DFT results

amorphous SiO$_2$ with a surface OH density of 4.1 nm⁻², etch step (*O)SiF3 + CH2F2(g) → *OCH2F + SiF4(g) (CH2F2 breaking the last Si-O back bond; once the site has reacted with 2 HF), surface Si with pre-reaction bonds to F of 1.56, 1.57 and 1.57 Å and to O of 1.60 Å, of which the 1.60 Å one breaks, lateral cell area 1.45 nm² by HSE06-D3(BJ)//r²SCAN+rVV10 with a ωB97M-V cluster correction (remark: not checked against measurements; a better way to the gas may need less; one patch of a glass that a learned potential made; one site of one small amorphous model; the surface is metastable, as it has a lower form) → desorption energy of the gas-phase product 0.36 eV